Calculated properties

Co3NiS4 (P1) was studied in r2SCAN+rVV10, where its formation energy equals -0.47 eV/atom.
Within r2SCAN+rVV10, AgK5O2S (P4/mmm) is found to have a formation energy of -1.15 eV/atom.